Simulation summary

GGA-PBEsol gives Cu-site Ca in L12 AuCu₃ (1 out of 24) a substitution energy of 0.11 eV.

HSE predicts that the Hf6 In5 Sb1(010) surface (Cmmm) (19.8 Å slab) (remark: doubtful: it includes the strain energy of another functional's geometry) has a surface energy γ of 1.32 J m-2.

PBE0-1/3 predicts that a neutral I vacancy defect in F2 I1 La1 (R3̄m) (periodic cell with 32 atoms) has a calculated largest spacing between adjacent energy levels near the Fermi level of 2.932 eV, a calculated HOMO-LUMO gap of 2.510 eV, a total magnetization of the cell of 1 Bohr magnetons and a maximum site-projected spin moment of 0.058 Bohr magnetons.

GGA-PBEsol predicts that Ge substituting for Al in InAl2 (P-3m1) (1 in 18) (remark: doubtful: the k-mesh, or the interpolation on it, may be too coarse) has a substitution energy of 0.09 eV.

SCAN0 gives As1 Ga2 In5 Sb6 (Cm) a calculated largest spacing between adjacent energy levels near the Fermi level of 0.307 eV and a calculated HOMO-LUMO gap of 0.307 eV.

GGA-PBEsol predicts that a neutral Cu interstitial in CaY2Cu6 (P6/mmm) (27-atom cell, from the pure elements) has an E_form of 0.58 eV.

HSE predicts that Cd-site Ti in wurtzite cadmium selenide (P6₃mc) (Ti doping level: 5.56%) (remark: doubtful) has a total magnetization of the cell of 2 Bohr magnetons.

r²SCAN predicts that Bi-site Zn in Bi2 Ge3 O9 (P6₃/m) (1 out of 4) (remark: doubtful: the moment doesn't fit the electron count, so bands are partly filled on this k-mesh) has a total magnetization of the cell of 0.824 Bohr magnetons and a maximum site-projected spin moment of 0.108 Bohr magnetons.